Simulation summary

* Rb2TeO2F4 [I4/m]: r2SCAN a 5.924 Å, c-axis lattice parameter 9.810 Å, calculated density 3.921 g cm⁻³, avg. NN distance r_NN 2.129 Å, minimum first-shell coordination distance d_min of O 1.807 Å, distance from O to its farthest first-shell neighbor 1.807 Å
* Pt5Mg [P4/mmm]: HSE12 volume 15.1 Å3/atom
* Ru2NiGa [P4/mmm, tetragonal]: PBEsol+SOC theoretical bandgap 0.00 eV
* Mg3Rh2Ni [Cmmm, orthorhombic]: PBEsol softest optical mode frequency at q = 0 (negative if unstable) 78.10 1/cm, e-ph coupling constant 0.140, electronic mean free path ℓ at 300 K 18.20 nm
* Hg3Te2F2 [I213]: HSE06 theoretical minimum direct band gap 2.189 eV
* Nb2VMn3 [P4/mmm, tetragonal], biaxial ε_∥ = +2%, (110) plane: PBEsol volume 13.3 Å3/atom
* CaSn2Sb [P4/mmm]: r2SCAN theoretical bandgap 0.00 eV
* Cs2BaPtO4 [I-4m2, tetragonal]: PBEsol softest optical mode frequency at q = 0 (negative if unstable) -65.63 1/cm